{"compound": "WGe2", "space_group": "I4/mmm", "system": "-1.2% biaxial strain in the (110) plane", "method": "MACE-MPA-0 (machine-learned potential)", "average volume per atom [Å³ per atom]": 15.2}